Calculated properties

crystal, symmetry, method, remark, energy of mixing from TaMoN and TaWN in the P4/nmm structure [meV/atom]
Ta2MoWN2, P4mm, WC, doubtful: it includes the strain energy of another functional's geometry, -2.257